- zinc blende InAs (space group F$\bar{4}$3m, No. 216), In-site Ta (Ta$_\text{In}$), +2 charge state, 1 × 10²⁰ defects per cm³, excluding phonon scattering by free carriers: HSE06 (partly with r2SCAN force constants) + T-matrix and Boltzmann transport (remark: the same calculation in r2SCAN missed its lab check on dopants that give free carriers; the defect's scattering is probably a little low; the change in the bonds probably reaches beyond the atoms calculated; from a small supercell, whose images affect the defect strongly) thermal conductivity (lattice part, 200 K) 19.1 W/(m·K), thermal conductivity (lattice part, 400 K) 11.2 W/(m·K), thermal conductivity (lattice part, 600 K) 7.88 W/(m·K)
- cubic MgO (space group Fm$\bar{3}$m, No. 225), vacancy on O's site, +2 charge state, 1 × 10²⁰ defects per cm³, excluding phonon scattering by free carriers: HSE06 (partly with r2SCAN force constants) + T-matrix and Boltzmann transport (remark: the same calculation in r2SCAN missed its lab check on dopants that give free carriers; the defect's scattering is probably a little low; a lower structure may have been missed; this charge state may not be the stable one) thermal conductivity (lattice part, 200 K) 65.2 W/(m·K), thermal conductivity (lattice part, 400 K) 32.9 W/(m·K), thermal conductivity (lattice part, 600 K) 21.6 W/(m·K)
- beta-Ga2O3 (space group C2/m), Sb on Ga's site, octahedral Ga site, neutral, 1e20 defects/cm³, averaged over directions: HSE06 (partly with r2SCAN force constants) + T-matrix and Boltzmann transport (remark: the same calculation in r2SCAN missed its lab check) thermal conductivity (lattice part, 200 K) 18.6 W/(m·K), thermal conductivity (lattice part, 400 K) 9.57 W/(m·K), thermal conductivity (lattice part, 600 K) 6.62 W/(m·K)
- 4H-SiC (space group P6$_3$mc, No. 186), C-site Nb (Nb$_\text{C}$), 4H structure, Nb displaced from the quasi-cubic C site on relaxation, defect charge +2, 1 unpaired spin, no electron-phonon scattering, defect density 1e20 cm^-3, orientationally averaged: r2SCAN + T-matrix and Boltzmann transport (remark: this method missed its lab check on dopants that give free carriers; the defect's scattering is probably a little low; leaves out scattering by the defect's spin or reorientation) thermal conductivity (lattice part, 200 K) 219 W/(m·K), thermal conductivity (lattice part, 400 K) 101 W/(m·K), thermal conductivity (lattice part, 600 K) 71.4 W/(m·K)